Calculated properties

Q: What does r2SCAN give for a Zn atom (neighbours O at 1.90, 1.99 and 2.12 Å; H at 1.76 Å; nearest metal Ga at 2.86 Å; 1.76 Å from the defect) at an O vacancy holding one H (charge 0; as H on metal; the missing O was bonded to 1 Ga and 2 Zn; nearest metals Ga at 1.9 Å, Zn at 1.9 Å, Zn at 2.2 Å, Zn at 3.4 Å and Ga at 3.8 Å) in am-InGaZnO4 (remark: a learned potential made the glass; it may ionize in a larger cell; this form is never the stable one in HSE06)?
A: The local s spin magnetization inside the PAW sphere is 0.008 electrons, the p-orbital spin population in the atom's PAW sphere is 0.009 electrons and the d-orbital spin population in the atom's PAW sphere is 0.006 electrons.